Computed values

loss of one ligand from Rh(acac)2* to give Rh(acac)* + acac* on Rh(111), acac: acetylacetonate
functional: rev-vdW-DF2
remark: DFT didn't follow the whole path
rhodium-oxygen distance in the activated complex (bond being broken): 2.73 Å
imaginary frequency of the transition state (magnitude, rigid slab): 28 cm⁻¹
net adsorbate charge at the transition state from Bader analysis: -0.65 e
ΔE$_{ZPE}$‡ for the forward reaction: -0.04 eV